{"formula": "Au(111) under 1.5% of biaxial compression", "xc": "DFT-PBEsol", "vacuum work function [eV]": 5.24}
{"formula": "a-InGaZnO4 model prepared by cooling at 3 K/ps", "case": "O atom (bonded to 1 In and 3 Zn at 1.99 to 2.13 Å), defect-free, melt-quenched sample 7", "xc": "r²SCAN with semicore states", "remark": "such values missed their lab check; a learned potential made the glass", "¹⁷O QCC (C_Q) [MHz]": 2.47}
{"formula": "P63mc 4H-SiC with 1.56% substitution of Si by Ga (7.6×10²⁰ cm⁻³)", "case": "periodically repeated neutral dopants, h site coordinated by 4 C, r2SCAN lattice constants of the pristine host, site symmetry 3m, no SOC", "xc": "LAK on r²SCAN geometries", "remark": "the same calculation in HSE06 missed its lab check; another form is close in energy, and other methods may prefer it", "hole optical mass from rigid-band filling of the pure host to the same carrier concentration [m_0]": 1.09, "unscreened plasma frequency ħω_p (rigid-band model of the undoped host, same hole density) [eV]": 0.978}
{"formula": "reaction Al(CH3)3* → Al(CH3)2* + CH3* on Al/Sc-terminated Al3Sc(111) precovered with 8.6 Cl per nm²", "case": "in-plane cell area 1.16 nm²", "xc": "harmonic transition-state theory on optB88-vdW//rev-vdW-DF2", "remark": "the same calculation in rev-vdW-DF2 missed its lab check on clean surfaces' barriers; may be too fast, as any rise to the separated fragments isn't counted", "log10 k_f(200 °C) in s⁻¹": -2.2, "log10 k_f(300 °C) in s⁻¹": 0.0, "log10 k_f(400 °C) in s⁻¹": 1.6, "log10 of the unblocked reaction probability per gas-surface encounter at 300 °C (no blocking by the layer)": -11.6}
{"formula": "Sn(C2H5)Cl3···Al(C2H5)2Cl product complex formed by gas-phase ligand exchange between SnCl4 and Al(C2H5)3", "case": "singlet state", "xc": "PW6B95-D3(BJ)//ωB97X-D3(BJ)", "remark": "not checked against measurements", "ΔH_298 with respect to the isolated reactants [kJ/mol]": -179.1}
{"formula": "a-In-Ga-O (cation ratio In:Ga = 2:1)", "case": "In atom (neighbours O at 2.10, 2.15, 2.16, 2.20, 2.25 and 2.46 Å; nearest metal In at 3.13 Å; 5.1 Å from the defect) at an O vacancy (charge +1; the missing O was bonded to 2 In and 1 Ga; nearest metals In at 1.8 Å, In at 2.1 Å, Ga at 2.6 Å, Ga at 3.2 Å and Ga at 3.4 Å)", "xc": "LAK on r²SCAN geometries", "remark": "a learned potential made the glass; this form is never the stable one in HSE06", "spin-up minus spin-down s-electron count in the atomic PAW sphere [electrons]": 0.005, "p-orbital spin population in the atom's PAW sphere [electrons]": 0.004, "net spin of d character in the atom's projector augmented-wave sphere [electrons]": 0.001}
{"formula": "lone scandium adatom on suspended monolayer graphene with a carbon monovacancy", "case": "at the saddle point for penetration through the sheet", "xc": "r²SCAN+rVV10", "out-of-plane distance from the center plane of the sheet [Å]": 0.04, "net Bader charge of Sc [e]": 1.73, "Hirshfeld spin moment of Sc [Bohr magnetons]": 0.13, "total magnetic moment [Bohr magnetons]": 1, "nearest-neighbour Sc–C distance [Å]": 1.94, "ΔE_def(sheet) [eV]": 3.98}
{"formula": "AlN", "case": "Ga_Al–V_N, charge +1, atom: Ga with 3 N at 1.96 to 1.97 Å, part of the defect", "xc": "r²SCAN ΔSCF", "remark": "such values missed their lab check, which had only other elements", "Ga 2p binding energy minus that of gallium substituting for aluminum in charge state 0 [eV]": 0.51, "Ga 2p BE shift due to initial-state effects, relative to the Ga-on-Al defect at q = 0 [eV]": 0.87, "final-state contribution to the Ga 2p core-level shift relative to Ga on the Al site in charge state 0 [eV]": -0.36}
{"formula": "amorphous Si3N4 with 4.3 NH2 and 4.3 NH per nm²", "case": "reaction [CHO2]* + MoO2Cl2 → Cl* + [CHO2]MoO2Cl at a full inhibitor layer of HCOOH (bound by HCOOH + NH2* → CHO2* + NH3; 4.3 per nm²), 1.16 nm² cell, gas at 10 Pa", "xc": "transition-state theory on optB88-vdW//r²SCAN+rVV10", "remark": "not checked against measurements; from a constrained structure, not a true saddle; its edge-sharing tetrahedra may be unusually reactive; one patch of a glass that a learned potential made; the slab has a lower form; with estimated vibrations", "log10 of the net rate per site in s⁻¹ at 250 °C, ignoring competing reactions": 0.3, "log10 of the net rate per site in s⁻¹ at 400 °C, ignoring competing reactions": 1.1, "log10 of the net rate per site in s⁻¹ at 550 °C, ignoring competing reactions": 1.4}
{"formula": "pristine W(110)", "case": "O atom (bonded to Mo, and to 3 W of the surface) of intact adsorbed MoO2Cl2, surface coverage 0.88 nm⁻²", "xc": "RPBE ΔSCF on r²SCAN+rVV10 geometries", "remark": "its lab check passed, but had no case like this; partly dissociated, with a bond stretched by over 18%; at best metastable, as a reacted form is lower", "oxygen 1s electron binding energy below the Fermi level after calibration against a single experimental peak [eV]": 531.14}
{"formula": "alpha-Al2O3", "case": "Au_Al, charge +2, atom: O with 3 Al at 1.88 to 2.01 Å and 1 Au at 1.98 Å, 2.0 Å from the defect", "xc": "PBEsol ΔSCF on r²SCAN geometries", "remark": "such values missed their lab check; less sure, as charge may have moved towards the hole", "change in oxygen 1s binding energy from its perfect-crystal value [eV]": 1.26}
{"formula": "amorphous SiO2 with 4.1 OH/nm²", "case": "reaction OH* + Hacac → acac* + H2O (Hacac = acetylacetone (enol)), A = 1.45 nm² per cell", "xc": "rev-vdW-DF2//r²SCAN+rVV10", "remark": "not checked against measurements; one patch of a glass that a learned potential made; the slab has a lower form", "adsorbed-product state energy with respect to the isolated reactants [eV]": 0.08, "net reaction energy with reactants and products at infinite separation [eV]": 0.45, "product desorption energy [eV]": 0.36}
{"formula": "bare TiN(100)", "case": "reaction aniline → C6H6N* + H* (by C-H scission, with the H going to the surface's N), 1.16 nm² cell, gas at 10 Pa", "xc": "transition-state theory on r²SCAN+rVV10", "remark": "this method missed its lab check on sticking probabilities; with estimated vibrations", "log10 of the prefactor of the reaction from the adsorbed state in s⁻¹ at 250 °C": 12.7, "lg(k/s⁻¹) for the reaction starting from the adsorbed state, 250 °C": -0.2}
{"formula": "reaction Ni(CH2CHCH2)(Cp)* → Ni(Cp)* + CH2CHCH2* on Ni-terminated δ-Ni2Si(100) (axes b < a < c)", "xc": "r²SCAN+rVV10//rev-vdW-DF2", "remark": "the same calculation in rev-vdW-DF2 missed its lab check; the saddle is mainly another motion than the bond's breaking", "E_TS − E_IS, with the adsorbed reactant as initial state [eV]": 0.22, "transition-state energy relative to the gas-phase reactant [eV]": -3.35}
{"formula": "amorphous mixed oxide of indium, gallium and zinc in the atomic proportions 3:1:1", "case": "In atom (bonded to 5 O; 3.54 Å from the defect) at an O vacancy (charge +2; the missing O was bonded to 2 In and 2 Zn; nearest metals In at 2.2 Å, In at 2.3 Å, Zn at 2.4 Å, Zn at 2.8 Å and Zn at 3.0 Å)", "xc": "LAK on r²SCAN geometries", "remark": "such values missed their lab check, which had only other elements; a learned potential made the glass", "¹¹⁵In nuclear quadrupole coupling constant (C_Q) [MHz]": -118}
{"formula": "pseudomorphic Rh on single-layer MoS2", "case": "1 ML coverage", "xc": "r²SCAN+rVV10", "electron work function [eV]": 5.16, "minimum interatomic distance between the first monolayer and substrate S [Å]": 2.24, "Bader charge per atom in the first layer [e]": 0.09, "abs(μ_spin) per atom (Hirshfeld, top layer) [Bohr magnetons]": 0.36, "top-layer d-band center, ε_d − E_F [eV]": -1.95}
{"formula": "gas-phase reaction AlMe → Al + Me", "xc": "r²SCAN-D4//PBE0-D3(BJ)", "remark": "not checked against measurements", "bond strength as the dissociation enthalpy at T = 298 K [kJ/mol]": 278.1}
{"formula": "clean Ge0.875Sn0.125(001)-(2×1) surface, pseudomorphically strained to Ge (−1.9% strain)", "case": "reaction PH3(g) → PH2* + H* (dissociative adsorption) at the two atoms of one dimer (bare Ge and bare Ge), A = 2.56 nm² per surface cell", "xc": "RPBE//r²SCAN+rVV10", "remark": "r2SCAN+rVV10 missed its lab check on barriers; one random arrangement of the alloy", "transition-state energy relative to the adsorbed state [eV]": 0.90, "E_TS relative to separated reactants [eV]": 0.51, "reverse barrier height E_b,rev [eV]": 1.32}
{"formula": "NiAl", "sg": "Pm-3m, #221", "case": "P_i, ground-state configuration, P adjacent to 4 Ni and 4 Al", "xc": "DFT-r2SCAN", "P LVM energy (lowest of 3 modes, fixed host) [meV]": 43, "energy quantum of the second-highest of the three localised phosphorus vibrations with the host held fixed [meV]": 51, "vibrational quantum hν of P in a rigid host (stiffest of three modes) [meV]": 57}
{"formula": "gaseous Sn(NMe2)2⁻", "case": "doublet, anion of: bis(dimethylamido)tin", "xc": "ωB97X-D3(BJ)", "ZPVE [eV]": 4.379}
{"formula": "a-In-Zn-O (cation ratio In:Zn = 5:1)", "case": "Zn atom (neighbours O at 1.95, 1.98, 2.06 and 2.17 Å; nearest metal Zn at 2.72 Å; 2.54 Å from the defect) at an O vacancy (charge +2; the missing O was bonded to 3 In and 1 Zn; nearest metals Zn at 2.5 Å, In at 2.6 Å, In at 2.7 Å, In at 2.7 Å and In at 3.0 Å)", "xc": "r²SCAN ΔSCF", "remark": "not checked against measurements; a learned potential made the glass; without the cell's charged background, about 0.2 eV higher per unit of positive charge", "Zn 2p XPS binding energy shift vs. the mean over Zn atoms in the defect-free film [eV]": 0.91}
{"formula": "gas-phase abstraction reaction of AlH(CH3)2 with CH3 to give Al(CH3)2 and CH4", "xc": "transition-state theory with Eckart tunneling on ωB97M-V//ωB97X-D3(BJ)", "log10 of the high-pressure-limit rate constant (cm³ molecule⁻¹ s⁻¹) at 100 °C": -14.7, "log10 of the high-pressure-limit rate constant (cm³ molecule⁻¹ s⁻¹) at 200 °C": -14.4, "log10 of the high-pressure-limit rate constant (cm³ molecule⁻¹ s⁻¹) at 300 °C": -14.2, "log10 of the high-pressure-limit rate constant (cm³ molecule⁻¹ s⁻¹) at 400 °C": -14.0}
{"formula": "beta-Ga2O3", "case": "Hg_Ga, Ga site in a shell of 6 O, mean radius 2.00 Å, charge states 0 and -1 with net moments of 1 μB and 0 μB respectively", "xc": "DD-r²SCAN", "remark": "the host also self-traps holes; from an extrapolated curve; such barriers missed their lab check, and real ones can be far lower", "hole capture barrier E_b (classical, CCD, initial charge state q = -1) [eV]": 0.45}
{"formula": "gas-phase reaction Ga(acnac) → Ga + acnac", "case": "acnac: 4-methylamino-3-penten-2-onato", "xc": "a collision-limit estimate on r²SCAN-D4//PBE0-D3(BJ)", "remark": "not checked against measurements", "upper bound on log10(k∞/s⁻¹) at 200 °C": -26.2, "upper bound on log10(k∞/s⁻¹) at 300 °C": -18.6, "upper bound on log10(k∞/s⁻¹) at 400 °C": -13.3}
{"formula": "monoclinic ZrO2", "sg": "P21/c", "case": "vacancy of O, on the O site with 3 Zr neighbours at a mean 2.09 Å, net spin 1 μB at charge +1 and 0 μB at charge 0, in a metastable form at charge 0", "xc": "DFT-HSE06", "remark": "the host also self-traps holes; such energies were too low in their lab check", "vertical emission energy for radiative hole capture at charge state 0 [eV]": 3.21, "vertical excitation energy from the VBM to the defect level, initial charge state +1 [eV]": 5.01}
{"formula": "an isolated pair of neutral Ag and Pb atoms", "case": "lowest electronic state found, spin-unrestricted", "xc": "scalar-relativistic LDA", "remark": "unlike r2SCAN's", "net number of unpaired electrons at 1.6 Å": 1}
{"formula": "bare (10-10) facet of hexagonal wurtzite ZnO", "case": "C atom (in C4H12HfN2; bonded to 3 H and N; C-N 1.46 Å) of the adsorbed product of the step Hf(NMe2)3* → Hf(NMe2)2* + NMe2* (earlier: Hf(NMe2)4 dissociates at its bond to NMe2), surface coverage 0.75 nm⁻²", "xc": "r²SCAN+rVV10", "remark": "the product may have lower forms", "C–H bond length [Å]": 1.10, "height above the topmost non-hydrogen atom of the adsorbate-free surface [Å]": 2.7}
{"formula": "O vacancy with added 2 H near the interface of SiO2 on the polar faces of 4H-SiC", "case": "0.9 Å into the amorphous SiO2 from interface 1, the Si face (0001) of 4H-SiC against SiO2", "xc": "HISS", "remark": "one site in one model; one charge is only metastable; the same calculation in HSE06 missed its lab check", "thermodynamic transition level ε(+1/0) relative to the 4H-SiC valence band maximum [eV]": -0.07}
{"formula": "CH3CH2CH2CH(ads) → CH3CH2CH2C(ads) + H(ads) on the Ru(10-15) surface", "xc": "r²SCAN+rVV10//rev-vdW-DF2", "remark": "not checked against measurements", "energy of reaction with all species adsorbed separately [eV]": -0.81}
{"formula": "single Pt adatom at a close-packed step on vicinal Cu(100)", "xc": "RPBE", "remark": "the same calculation in r2SCAN+rVV10 missed its lab check on barriers", "energy barrier for adatom hops across the upper terrace [eV]": 0.913, "step-edge diffusion barrier (hopping along the step's foot) [eV]": 0.439, "E_hop for descent over the step (from the upper edge) [eV]": 1.321, "ES barrier for descent by hopping, E_saddle(step) − E_saddle(terrace) [eV]": 0.389, "interlayer diffusion barrier by the exchange (push-out) mechanism, from the upper step edge [eV]": 0.558, "Schwoebel barrier for exchange at the step edge (descent saddle less terrace saddle) [eV]": -0.373}
{"formula": "adsorbed Rh(c-CCHCHCHCH)(CO)2 on Rh(111)", "xc": "optB88-vdW//rev-vdW-DF2", "remark": "the same calculation in rev-vdW-DF2 missed its lab check; a ligand is bound by another atom than usual", "E_f (vs. Rh(s), CH4(g), H2O(g), H2(g)) [eV]": 6.60}
{"formula": "4H-SiC", "sg": "P6_3mc, #186", "case": "Cd_Si, lowest-energy configuration for each charge state", "xc": "DFT-HSE06", "remark": "not checked against measurements", "ΔE_f (q = -2, E_F = E_VBM) at a hydrostatic volume change ΔV/V_0 = -1.5% [meV]": 255, "ΔE_f (q = -2, E_F = E_VBM) at a hydrostatic volume change ΔV/V_0 = +1.5% [meV]": -250, "ΔE_form (-2% biaxial strain, (001) plane, q = -2, E_F at VBM) [meV]": 436, "ΔE_form (+2% biaxial strain, (001) plane, q = -2, E_F at VBM) [meV]": -790, "ΔE_form (-1% strain, uniaxial stress ∥ [100], q = -2, E_F at VBM, most stable orientation) [meV]": -19, "ΔE_form (+1% strain, uniaxial stress ∥ [100], q = -2, E_F at VBM, most stable orientation) [meV]": -195}